Computed values

CaMg2O6Te in R3 / r2SCAN, for one domain at 0 K / abs(d33) 8.0 pC/N
wurtzite BeO / r2SCAN, for one domain at 0 K / abs(d33) 0.6 pC/N
NaLiZn2P2 (sodium lithium zinc phosphide) in P63mc / r2SCAN+rVV10, for one domain at 0 K / abs(d33) 28.1 pC/N
HoCuSnCl6 (holmium copper tin chloride) in R-3 / a symmetry test for piezoelectricity / abs(d33) 0.0 pC/N / largest squared coupling factor of the longitudinal thickness mode 0.0 % / d33,max 0.0 pC/N / e33,max 0.00 C/m² / maximum e31,f 0.00 C/m² / highest longitudinal piezoelectric g constant 0 mV m/N
zincblende FLi / r2SCAN, for one domain at 0 K / abs(d33) 0.0 pC/N
Bi2ScInO6 (bismuth scandium indium oxide) in R3 / r2SCAN, for one domain at 0 K / abs(d33) 15.2 pC/N
beta-GaHO2 / r2SCAN+rVV10, for one domain at 0 K / abs(d33) 6.5 pC/N
GeO4Ti in P21212 / r2SCAN, for one domain at 0 K / abs(d33) 0.0 pC/N
ZrTiO4 (zirconium titanium oxide) in Pc / r2SCAN, for one domain at 0 K / abs(d33) 0.7 pC/N
Sr2H3I in P-3m1 / a symmetry test for piezoelectricity / abs(d33) 0.0 pC/N / largest squared coupling factor of the longitudinal thickness mode 0.0 % / d33,max 0.0 pC/N / e33,max 0.00 C/m² / maximum e31,f 0.00 C/m² / highest longitudinal piezoelectric g constant 0 mV m/N
BaClHO in P63mc / r2SCAN+rVV10, for one domain at 0 K / abs(d33) 3.1 pC/N
Ge3KO9Ta in P-6c2 / r2SCAN, for one domain at 0 K / abs(d33) 0.0 pC/N